When YNi2Zn4 (I4/mmm, no. 139) is calculated with HSE06, the electronic DOS in a window of about ±0.2 eV centered on the Fermi energy is 0.368 states/eV per atom.
We ran r2SCAN on FePdNi2B2 (Fmm2, no. 42) and found that its volume per atom is 9.6 Å^3/atom.